Simulation summary

[DFT (r2SCAN)] Al2UO6 (P-31m): E_form = -3.26 eV atom⁻¹
[r²SCAN+rVV10] CsRbSnClF3 (Pnma): volume per atom = 25.3 Å³/atom